Calculated properties

- Ru [P63/mmc, No. 194], pair of substitutional Cu and S atoms on the Ru sublattice, 96-site supercell: r²SCAN (remark: not checked against measurements; only an order of magnitude, with no vibrational entropy) log10 of the equilibrium association constant K = [XY]/([X][Y]) in dilute solution at 100 °C (pair and free-solute concentrations per host atom) 5.6, log10 of the equilibrium association constant K = [XY]/([X][Y]) in dilute solution at 400 °C (pair and free-solute concentrations per host atom) 3.4
- α-cristobalite SiO2(101) with 4.9 single silanols per nm², O atom (in a molecule with no bond to the surface; bonded to B and C; accepting an H bond from O; one of 3 alike) of intact adsorbed B(OMe)3, coverage 0.61 per nm²: PBEsol ΔSCF on r²SCAN+rVV10 geometries (remark: not checked against measurements) core-level O 1s binding-energy shift (relative to O bonded to B and C in gaseous B(OMe)3) 0.69 eV
- CsCl-type RuAl, P on the Ru site: GGA-PBEsol (remark: not checked against measurements) change in defect formation energy at -1.5% volumetric strain under hydrostatic deformation 41 meV, change in defect formation energy at +1.5% volumetric strain under hydrostatic deformation -51 meV, formation energy relative to the unstrained crystal at -2% biaxial strain in the (001) plane -29 meV, formation energy relative to the unstrained crystal at +2% biaxial strain in the (001) plane -151 meV, change in defect formation energy at -1% strain under uniaxial stress along [100] -1 meV, change in defect formation energy at +1% strain under uniaxial stress along [100] -21 meV
- thermal ALD of TiSi2 on Si-terminated C49-TiSi2(021) (axes a < c < b) from Ti(N(CH3)2)3Cp, then SiH4, doses: 10 Pa for 2 s then 100 Pa for 10 s, with 5 s purges: a mean-field microkinetic model on RPBE//rev-vdW-DF2 (worse than guessing on published processes) (remark: this model missed its lab check; the model has no sink for the precursor's carbon, so any that stays limits growth; no growth of TiSi2; that may be false, as this functional puts deposition too far uphill) net Si growth per cycle at 100 °C 0.00 atoms/nm², net Ti growth per cycle at 100 °C 0.00 atoms/nm², net Si growth per cycle at 200 °C 0.00 atoms/nm², net Ti growth per cycle at 200 °C 0.00 atoms/nm², net Si growth per cycle at 300 °C 0.017 atoms/nm², net Ti growth per cycle at 300 °C 0.00 atoms/nm²
- 2H-AlN, W on the Al site, net spin 2 μB at charge +1 and 3 μB at charge 0: HISS (remark: the spin is unsure; this method missed its lab check) ε(+/0) − E_v 4.53 eV, E_c − ε(+/0) 2.09 eV
- intermediate in the aqueous cleavage of the Si-O bond of Si(CH2SiH3)(OH)2-OSiH3 (a cluster model of a low-k film or a silane's monolayer) by HF2⁻, 3 further explicit waters, etchant at 1 mol/L, associative path; at this point: adduct: ωB97M-V/SMD//B3LYP-D4 Si(central)–O(leaving) Wiberg index 0.52, IAO atomic charge at the Si centre 1.80 e, IAO charge q(O) of the leaving atom -1.02 e, WBI of the newly formed Si–F bond 0.41
- bixbyite Y2O3, vacancy-N pair (Vac(O)–N(O)), charge +2, spin 1/2, about C1 symmetry, nucleus: O with 4 Y at 2.21 to 2.34 Å, 3.28 Å from the atom with the most spin: r²SCAN on HSE06 geometries (remark: in a test radical the isotropic part was over 25% off the all-electron value) ¹⁷O hyperfine coupling (A_xx + A_yy + A_zz)/3 -2.71 MHz, axial component of the ¹⁷O hyperfine tensor, (A∥ − A_iso)/2 -2.32 MHz
- the aqueous equilibrium [Ba(C4H5O6)(H2O)8]⁺ ⇌ [Ba(C4H4O6)(H2O)6] + 2 H2O + H⁺, ligand, in any protonation state: L-tartrate: r²SCAN-D4/SMD//B3LYP-D4 with no outer waters and a literature proton hydration energy (remark: the same calculation in ωB97M-V/SMD missed its lab check; the method's mean absolute error on like measurements is 4.0 log units) −log K_a at 25 °C 3.3
- amorphous ternary oxide containing indium and gallium in a mole ratio of 2 to 1, H atom (of a hydroxyl; nearest O at 0.990 and 1.84 Å; its O has Ga at 1.96 Å (which has 5 O), Ga at 2.28 Å (5 O), In at 2.28 Å (6 O)) at interstitial H (charge +1; as a hydroxyl; nearest metals Ga at 2.4 Å, In at 2.6 Å, Ga at 2.7 Å, In at 2.7 Å and Ga at 2.8 Å): LAK on r²SCAN geometries (remark: such values missed their lab check, which had only other elements; a learned potential made the glass) ²H quadrupolar coupling constant (C_Q) 0.218 MHz, EFG tensor asymmetry 0.07
- rhombohedral BaTiO3, Rh on the Ba site: r²SCAN with HSE06 band edges (remark: a charge may not be stable) zero-phonon line for hole capture in charge state 0 2.51 eV, E_rel (h⁺ capture at q = 0) 1.88 eV, average phonon energy for hole capture in charge state 0 30 meV, lower bound on the Huang–Rhys factor S for hole capture in charge state 0 62.4, classical NMP hole-capture barrier (initial charge state 0) 0.05 eV
- reactant complex of the gas-phase ligand exchange Ru(acac)2(CO)2 + BH3 → RuH(acac)(CO)2 + BH2OC(CH3)(CHC(CH3)(O)), singlet; acac: acetylacetonate: ωB97M-V//ωB97X-D3(BJ) (remark: not checked against measurements) ΔH(298 K) relative to separated reactants -73.3 kJ/mol
- amorphous In-Ga-Zn-O (In:Ga:Zn = 2:1:3), O atom (bonded to 2 In and 1 Ga; 3.06 Å from the defect) at an O vacancy holding one H (charge -1; as H on metal; the missing O was bonded to 2 In and 2 Zn; nearest metals In at 2.2 Å, In at 2.3 Å, Zn at 2.4 Å, Ga at 2.9 Å and Zn at 3.0 Å): r²SCAN (remark: such values missed their lab check; a learned potential made the glass; it may ionize in a larger cell; metals trap two of the electrons, and in HSE06 such forms are almost never as stable as charge +1) ¹⁷O quadrupole coupling constant (C_Q) 4.41 MHz, EFG tensor asymmetry 0.36
- Nb [Im-3m, No. 229], in tension along [111], other stresses relaxed: GGA-PBEsol true axial stress σ_t under 1% tensile strain 0.59 GPa, true axial stress σ_t under 2.5% tensile strain 1.40 GPa, true axial stress σ_t under 3.8% tensile strain 1.78 GPa, true axial stress σ_t under 5% tensile strain 2.14 GPa, true axial stress σ_t under 7.5% tensile strain 4.42 GPa, true axial stress σ_t under 10% tensile strain 7.44 GPa
- alpha-As2Se3, Cr on the As site, on the 4e site with 3 Se neighbours at a mean 2.42 Å: r²SCAN+rVV10 with HSE06 band edges (remark: a further charge may be stable; this method missed its lab check) highest thermodynamically stable charge state 1 e, minimum stable charge state -1 e
- Hf(C2H4NO2)2(OH)4²⁻ (aq), pentagonal bipyramidal, singlet, ligand bound by 2 amine N and 1 carboxyl O; ligand, in any protonation state: glycinate: ωB97M-V/SMD//B3LYP-D4 with no outer waters Hf–O(carboxyl) Wiberg bond index 0.34, Hf–N(amine) Wiberg bond index 0.31, smallest Wiberg bond order among the Hf–OH bonds 0.68, highest Wiberg bond index (WBI) between Hf and a hydroxide ligand 0.71
- amorphous ternary oxide containing gallium and zinc in a mole ratio of 2 to 1, metal atom (of those within 4 Å) whose 1s level changes most at an O vacancy (charge +2): LAK on r²SCAN geometries (remark: such values missed their lab check; a learned potential made the glass; some sites include a lasting rearrangement of the glass) absolute ⁷¹Ga C_Q (mean of 22 sites where that metal is Ga) 27.0 MHz, magnitude of the weakest ⁷¹Ga NMR quadrupolar coupling C_Q among 22 such Ga sites 13.4 MHz, magnitude of the strongest ⁷¹Ga NMR quadrupolar coupling C_Q among 22 such Ga sites 56.9 MHz, 1σ spread in the absolute ⁷¹Ga quadrupole coupling constant C_Q across 22 sites where the atom is Ga 10.7 MHz